Relaxed structures from a DFT study of MgCp2 adsorbed on GaN(0001), with OH on three in four of the top Ga atoms and H2O on the rest

They can include metastable forms and reference structures, such as a clean host or a free molecule. Learned potentials proposed many of the starting structures, and made any amorphous part.

A slab (C10Ga48H34MgN48O12), relaxed in r2SCAN+rVV10 with the first 57 atoms held:
153
Lattice="11.0056 0 0 -5.5028 9.5311 0 0 0 33" pbc="T T F"
H 1.828 0.011 5
H -0.904 1.588 5.001
H 1.827 3.166 5.001
H 7.331 3.188 5
H 4.599 4.765 5.001
H 7.33 6.343 5
H 1.828 6.365 5.001
H -0.904 7.942 5.001
H 1.827 9.52 5.001
N 7.339 0.003 6.021
N 4.586 1.588 5.954
N 10.085 1.588 6.021
N 1.836 3.18 6.021
N 7.339 3.174 6.02
N -0.917 4.766 5.954
N 4.582 4.765 6.021
N -3.667 6.357 6.02
N 1.836 6.351 6.021
N -0.921 7.942 6.021
N 4.586 7.942 5.954
N -3.667 9.528 6.02
Ga 3.708 0.068 6.604
Ga 0.917 1.588 6.64
Ga 6.341 1.589 6.604
Ga 3.708 3.109 6.604
Ga -1.795 3.245 6.604
Ga 0.839 4.766 6.604
Ga 6.42 4.765 6.64
Ga -1.795 6.286 6.604
Ga 3.708 6.422 6.604
Ga 0.917 7.942 6.64
Ga 6.342 7.943 6.604
Ga 3.708 9.463 6.603
N 3.668 0 8.56
N 9.171 0 8.56
N 0.917 1.589 8.56
N 6.42 1.589 8.56
N -1.834 3.177 8.56
N 3.668 3.177 8.56
N 0.917 4.766 8.56
N 6.42 4.766 8.56
N -1.834 6.354 8.56
N 3.668 6.354 8.56
N -4.586 7.943 8.56
N 0.917 7.943 8.56
Ga 1.834 0 9.198
Ga 7.337 0 9.198
Ga -0.917 1.589 9.198
Ga 4.586 1.589 9.198
Ga 1.834 3.177 9.198
Ga 7.337 3.177 9.198
Ga -0.917 4.766 9.198
Ga 4.586 4.766 9.198
Ga -3.668 6.354 9.198
Ga 1.834 6.354 9.198
Ga -0.917 7.943 9.198
Ga 4.586 7.943 9.198
N -0.913 1.593 11.132
N 4.578 1.598 11.136
N 7.34 3.167 11.133
N 4.591 4.772 11.133
N -3.665 6.349 11.14
N -0.906 7.947 11.141
N 4.582 7.945 11.141
N -3.673 9.525 11.138
N 1.833 9.524 11.144
N 1.832 3.185 11.152
N -0.915 4.761 11.152
N 1.826 6.355 11.153
Ga 3.671 0.006 11.774
Ga 9.175 0.011 11.788
Ga 0.915 1.586 11.774
Ga 6.412 1.584 11.785
Ga 3.676 3.191 11.788
Ga 9.168 3.168 11.802
Ga 6.426 4.75 11.775
Ga 0.911 4.772 11.816
Ga -1.824 6.358 11.778
Ga 3.666 6.356 11.788
Ga 0.921 7.945 11.818
Ga 6.412 7.933 11.778
N 3.658 0.011 13.706
N 9.181 0.019 13.721
N 0.927 1.579 13.711
N 6.391 1.579 13.715
N 3.68 3.216 13.738
N 9.165 3.152 13.743
N 6.439 4.745 13.7
N -1.818 6.365 13.72
N 3.666 6.359 13.721
N 6.415 7.92 13.742
N 0.905 4.767 13.803
N 0.92 7.945 13.781
Ga 1.849 3.168 14.302
Ga -3.652 6.328 14.283
Ga -3.676 9.521 14.295
Ga 7.344 0.026 14.369
Ga -0.907 1.581 14.415
Ga 4.571 1.602 14.372
Ga 7.328 3.151 14.393
Ga -0.957 4.752 14.389
Ga 4.618 4.8 14.379
Ga 1.857 6.359 14.42
Ga 4.567 7.949 14.365
Ga -0.924 7.963 14.37
O 7.475 0.153 16.203
O 4.276 1.8 16.181
O -0.501 1.869 16.194
O 1.922 2.935 16.218
O 7.311 2.954 16.213
O -1.279 4.915 16.197
O 5.03 4.975 16.165
O 7.428 6.112 16.195
O 2.135 6.509 16.241
O 4.421 8.196 16.164
O -1.276 8.264 16.16
O -3.496 9.401 16.202
H 2.772 2.414 16.417
H -2.735 5.566 16.391
H -2.615 8.874 16.364
H 7.41 1.102 16.453
H 1.091 2.418 16.453
H 6.594 5.625 16.458
H 6.436 3.173 16.566
H -1.267 4.049 16.631
H 4.473 0.992 16.673
H 4.308 5.293 16.722
H 10.242 1.171 16.816
H 1.457 6.148 16.848
H 5.056 7.761 16.772
H -4.189 9.078 16.842
H -0.939 7.691 16.864
Mg 2.687 8.188 17.387
H -0.129 6.282 17.74
H 0.298 8.998 17.96
C 0.38 6.818 18.539
H -3.597 8.061 18.509
C -4.669 8.193 18.606
C 0.658 8.23 18.634
H 0.6 0.871 18.819
H 5.655 6.086 18.812
C 5.416 7.141 18.798
C -5.352 9.417 18.805
C 4.167 7.704 19.135
C 4.315 9.122 19.124
H 9.075 0.305 19.456
H 3.313 7.164 19.54
C 0.696 6.238 19.775
H 0.617 5.186 20.014
C 1.082 8.473 19.963
H 1.323 9.442 20.377
C 1.128 7.254 20.646
H 1.46 7.114 21.664

A slab (C10Ga48H34MgN48O12), relaxed in r2SCAN+rVV10 with the first 57 atoms held:
153
Lattice="11.0056 0 0 -5.5028 9.5311 0 0 0 33" pbc="T T F"
H 1.828 0.011 5
H -0.904 1.588 5.001
H 1.827 3.166 5.001
H 7.331 3.188 5
H 4.599 4.765 5.001
H 7.33 6.343 5
H 1.828 6.365 5.001
H -0.904 7.942 5.001
H 1.827 9.52 5.001
N 7.339 0.003 6.021
N 4.586 1.588 5.954
N 10.085 1.588 6.021
N 1.836 3.18 6.021
N 7.339 3.174 6.02
N -0.917 4.766 5.954
N 4.582 4.765 6.021
N -3.667 6.357 6.02
N 1.836 6.351 6.021
N -0.921 7.942 6.021
N 4.586 7.942 5.954
N -3.667 9.528 6.02
Ga 3.708 0.068 6.604
Ga 0.917 1.588 6.64
Ga 6.341 1.589 6.604
Ga 3.708 3.109 6.604
Ga -1.795 3.245 6.604
Ga 0.839 4.766 6.604
Ga 6.42 4.765 6.64
Ga -1.795 6.286 6.604
Ga 3.708 6.422 6.604
Ga 0.917 7.942 6.64
Ga 6.342 7.943 6.604
Ga 3.708 9.463 6.603
N 3.668 0 8.56
N 9.171 0 8.56
N 0.917 1.589 8.56
N 6.42 1.589 8.56
N -1.834 3.177 8.56
N 3.668 3.177 8.56
N 0.917 4.766 8.56
N 6.42 4.766 8.56
N -1.834 6.354 8.56
N 3.668 6.354 8.56
N -4.586 7.943 8.56
N 0.917 7.943 8.56
Ga 1.834 0 9.198
Ga 7.337 0 9.198
Ga -0.917 1.589 9.198
Ga 4.586 1.589 9.198
Ga 1.834 3.177 9.198
Ga 7.337 3.177 9.198
Ga -0.917 4.766 9.198
Ga 4.586 4.766 9.198
Ga -3.668 6.354 9.198
Ga 1.834 6.354 9.198
Ga -0.917 7.943 9.198
Ga 4.586 7.943 9.198
N -0.913 1.602 11.133
N 1.836 3.173 11.142
N 7.336 3.163 11.144
N -0.917 4.775 11.141
N 4.586 4.77 11.142
N 7.339 6.341 11.133
N 1.828 6.356 11.142
N -0.912 7.942 11.145
N 4.585 7.955 11.137
N -3.666 9.524 11.13
N 4.59 1.59 11.154
N 1.824 9.528 11.151
Ga 9.168 0.021 11.772
Ga 0.92 1.575 11.777
Ga 6.419 1.582 11.826
Ga -1.832 3.192 11.791
Ga 3.672 3.177 11.784
Ga 0.913 4.764 11.787
Ga 6.428 4.753 11.783
Ga -1.837 6.358 11.803
Ga 3.664 6.368 11.765
Ga -4.578 7.932 11.769
Ga 0.914 7.938 11.818
Ga -1.835 9.528 11.792
N 9.179 0.041 13.708
N 0.933 1.566 13.707
N -1.831 3.204 13.726
N 3.672 3.196 13.748
N 6.421 4.735 13.716
N 0.92 4.753 13.732
N -1.852 6.359 13.746
N 3.676 6.388 13.712
N 6.425 7.92 13.703
N -1.844 9.529 13.726
N 6.413 1.57 13.802
N 0.917 7.921 13.77
Ga 1.826 3.164 14.3
Ga 4.597 4.79 14.279
Ga 4.598 7.982 14.265
Ga -0.899 1.627 14.355
Ga 4.56 1.578 14.396
Ga 7.357 3.166 14.404
Ga -0.918 4.78 14.405
Ga 1.847 6.334 14.39
Ga 7.322 6.337 14.383
Ga -0.936 7.945 14.401
Ga -3.669 9.509 14.374
Ga 1.856 9.505 14.406
O 4.223 1.659 16.211
O -0.6 1.822 16.154
O 1.894 2.876 16.219
O 7.637 3.311 16.216
O 4.596 5.036 16.198
O -0.703 5.101 16.2
O 2.172 6.087 16.188
O 6.981 6.23 16.202
O -1.021 8.168 16.219
O 4.679 8.232 16.186
O -3.956 9.367 16.2
O 2.24 9.359 16.206
H 2.72 2.316 16.408
H 3.724 5.481 16.439
H 5.396 5.607 16.415
H 3.859 8.747 16.438
H 5.541 8.739 16.385
H 1.057 2.389 16.458
H 7.418 5.425 16.528
H 4.285 0.769 16.591
H 9.612 2.137 16.609
H 1.421 5.63 16.597
H -0.967 7.298 16.644
H -3.306 8.751 16.57
H 1.56 8.863 16.678
H 6.943 2.909 16.75
H -1.186 4.478 16.753
H 8.638 1.029 18.284
H 3.223 6.802 18.27
H 0.317 1.11 18.409
H 5.919 6.861 18.372
C 9.233 1.101 19.185
C 3.83 6.761 19.163
C 5.249 6.793 19.218
C -0.355 1.14 19.254
Mg 4.452 8.703 20.25
C 8.729 1.132 20.51
C 3.343 6.68 20.493
C 0.014 1.195 20.622
C 5.635 6.732 20.581
H 7.686 1.125 20.793
H 2.305 6.625 20.786
H 1.023 1.248 21.005
H 6.65 6.726 20.952
C 9.832 1.19 21.399
C 4.458 6.665 21.37
H 4.419 6.592 22.447
H 9.778 1.244 22.476

A slab (Ga48H24N48O12), relaxed in r2SCAN+rVV10 with the first 57 atoms held:
132
Lattice="11.0056 0 0 -5.5028 9.5311 0 0 0 29" pbc="T T F"
H 1.828 0.011 5
H -0.904 1.588 5.001
H 1.827 3.166 5.001
H 7.331 3.188 5
H 4.599 4.765 5.001
H 7.33 6.343 5
H 1.828 6.365 5.001
H -0.904 7.942 5.001
H 1.827 9.52 5.001
N 7.339 0.003 6.021
N 4.586 1.588 5.954
N 10.085 1.588 6.021
N 1.836 3.18 6.021
N 7.339 3.174 6.02
N -0.917 4.766 5.954
N 4.582 4.765 6.021
N -3.667 6.357 6.02
N 1.836 6.351 6.021
N -0.921 7.942 6.021
N 4.586 7.942 5.954
N -3.667 9.528 6.02
Ga 3.708 0.068 6.604
Ga 0.917 1.588 6.64
Ga 6.341 1.589 6.604
Ga 3.708 3.109 6.604
Ga -1.795 3.245 6.604
Ga 0.839 4.766 6.604
Ga 6.42 4.765 6.64
Ga -1.795 6.286 6.604
Ga 3.708 6.422 6.604
Ga 0.917 7.942 6.64
Ga 6.342 7.943 6.604
Ga 3.708 9.463 6.603
N 3.668 0 8.56
N 9.171 0 8.56
N 0.917 1.589 8.56
N 6.42 1.589 8.56
N -1.834 3.177 8.56
N 3.668 3.177 8.56
N 0.917 4.766 8.56
N 6.42 4.766 8.56
N -1.834 6.354 8.56
N 3.668 6.354 8.56
N -4.586 7.943 8.56
N 0.917 7.943 8.56
Ga 1.834 0 9.198
Ga 7.337 0 9.198
Ga -0.917 1.589 9.198
Ga 4.586 1.589 9.198
Ga 1.834 3.177 9.198
Ga 7.337 3.177 9.198
Ga -0.917 4.766 9.198
Ga 4.586 4.766 9.198
Ga -3.668 6.354 9.198
Ga 1.834 6.354 9.198
Ga -0.917 7.943 9.198
Ga 4.586 7.943 9.198
N 1.833 -0.001 11.135
N -0.916 1.594 11.136
N 4.583 1.598 11.142
N 1.834 3.182 11.15
N 7.336 3.163 11.134
N -0.916 4.762 11.144
N 4.585 4.773 11.136
N 7.341 6.345 11.131
N -0.9 7.947 11.144
N 4.581 7.947 11.134
N 1.83 9.521 11.149
N 1.827 6.357 11.157
Ga 3.675 0.004 11.77
Ga 9.171 0.008 11.793
Ga 0.913 1.589 11.774
Ga 6.416 1.578 11.801
Ga 3.675 3.19 11.793
Ga 9.165 3.176 11.797
Ga 6.421 4.748 11.769
Ga 0.91 4.769 11.808
Ga -1.824 6.358 11.771
Ga 3.668 6.363 11.794
Ga 0.924 7.944 11.842
Ga 6.413 7.933 11.755
N 3.664 0.009 13.707
N 9.183 0.016 13.725
N 0.924 1.581 13.717
N 6.396 1.574 13.739
N 9.157 3.172 13.736
N 6.43 4.746 13.692
N -1.826 6.365 13.709
N 3.678 6.379 13.73
N 6.426 7.922 13.697
N 3.677 3.215 13.751
N 0.899 4.755 13.776
N 0.92 7.94 13.817
Ga 1.842 3.175 14.313
Ga 7.345 6.334 14.254
Ga -3.668 9.518 14.267
Ga 7.355 0.019 14.441
Ga -0.916 1.595 14.385
Ga 4.572 1.6 14.37
Ga 7.326 3.158 14.39
Ga -0.953 4.766 14.386
Ga 4.613 4.807 14.374
Ga 1.86 6.34 14.429
Ga -0.936 7.958 14.382
Ga 4.593 7.964 14.367
O 7.627 0.168 16.235
O 4.226 1.667 16.189
O -0.552 1.909 16.172
O 1.93 2.851 16.226
O 7.335 3.077 16.222
O -1.196 5.033 16.202
O 4.981 4.963 16.181
O 2.229 6.141 16.201
O 7.282 6.138 16.19
O -1.348 8.139 16.184
O 4.941 8.166 16.17
O -3.741 9.276 16.194
H 2.784 2.313 16.398
H -2.949 5.561 16.427
H 6.391 5.661 16.372
H -2.948 8.707 16.418
H -4.632 8.805 16.382
H 7.404 1.077 16.499
H 1.111 2.343 16.475
H 4.393 0.812 16.609
H 6.453 3.27 16.57
H 4.221 5.381 16.617
H 4.156 8.48 16.641
H 9.751 1.589 16.75
H -1.138 4.179 16.652
H 1.472 5.89 16.738
H -1.122 7.346 16.686
